- cubic HfC (Fm-3m), vacancy-mediated Ru diffusion, replacing carbon, with a carbon-site vacancy as its partner: r2SCAN (remark: this method missed its lab check) Ea for diffusion at constant cv 2.30 eV
- amorphous InGaZnO4 (cooled at 3 K/ps), Ga atom (bonded to 4 O; to 5 O without the defect; 2.41 Å from the defect) at interstitial H (charge +1; as a hydroxyl; nearest metals Ga at 2.4 Å, Zn at 2.5 Å, In at 2.6 Å, In at 3.1 Å and Zn at 3.1 Å): r2SCAN (remark: not checked against measurements; a learned potential made the glass; without the cell's charged background, about 0.2 eV higher per unit of positive charge; with the core hole its sign may differ) Ga 1s XPS binding energy shift (initial-state approximation) referenced to the mean of all Ga sites in the defect-free film 0.28 eV, Ga 1s BE shift (initial state only, same atom, defective minus pristine) 0.39 eV
- tetragonal (P42/nmc) Hf0.75Zr0.25O2 doped with 6.25 at.% Ti (cation basis), fully relaxed, single Hf23Zr7Ti2O64 SQS: r²SCAN+rVV10 (remark: not checked against measurements) calculated VBM–CBM gap (counting any defect levels) 3.89 eV
- NiSi(010) (clean surface, Pnma indexing, b = shortest axis), C atom (bonded to 3 H and N; one of 6 alike) of intact adsorbed HfCp(NMe2)3, θ = 0.44 nm⁻²: r²SCAN+rVV10 (remark: the thin slab distorts; the surface is metastable, as it has a lower form) C–H bond length 1.10 Å, C–N bond length 1.45 Å, height z (z = 0 at the top heavy atom of the adsorbate-free surface) 3.2 Å
- bare m-ZrO2(-111) surface, ligand transfer O* + TiF4 → O-TiF3* + F*, which hands F to a top Zr atom (originally bonded to 6 O), simulation cell with a 1.33 nm² cross-section parallel to the surface: r²SCAN+rVV10 (remark: not checked against measurements; the ligand ends on another atom) product energy relative to the isolated reactants, at the most favourable site found -3.14 eV
- clean (111) surface of aluminum, W atom (in Cl4W; bonded to 4 Cl, and to 4 Al of the surface) of the adsorbed product of the step WCl5 → WCl4* + Cl*, θ = 0.91 nm⁻²: PBEsol ΔSCF on r²SCAN+rVV10 geometries (remark: its lab check passed, but had no case like this; its calibration, in a metal, may not carry over; the product may have lower forms; about the mean of a spin-split line; less sure for a transition metal in a compound) W 4f7/2 core-level binding energy (CLBE, Fermi-level reference, aligned to one measured peak) 31.52 eV
- gaseous InMeI, name: iodo(methyl)indium: binary-encounter-Bethe (BEB) theory on G0W0 levels//ωB97X-D3(BJ) (remark: this method missed its lab check) peak total electron-impact ionisation cross-section 13.8 Å²
- SiO2(101) (α-cristobalite, 4.9 single silanols/nm²), band of the Hf-O stretch of O bonded to Hf and Zn (mixed with the motion of the slab's own bonds; one mode per cell) at the reacting site after the step Zn-O-H* + Hf(NMe2)4 → Zn-O-Hf(NMe2)3* + HNMe2 (earlier: ZnMe2 binds at O-H and loses Me as CH4, then H2O replaces the grafted group's Me with OH, releasing CH4), cell covering 1.6 square nanometres: PBEsol (remark: not checked against measurements; the product may have lower forms; less sure, as it couples to atoms that were held; rough, from few k-points) sum of the two in-plane components of the infrared intensity per cell 330 km/mol